Cd2Zn2SSe3 in P3m1; LDA; bulk modulus: 66 GPa
orthorhombic Sn<sub>2</sub>SiGe<sub>2</sub> in #44; PBEsol; bulk modulus: 58 GPa
hexagonal IrZnIn<sub>2</sub> in #194; PBEsol; bulk modulus: 129 GPa
rhombohedral GaCoF<sub>6</sub> in #148; PBEsol; bulk modulus: 35 GPa